Simulation summary

With HSE06, we obtain for Mg2UTeO8 (space group Cmmm, no. 65) a calculated band gap of 3.27 eV.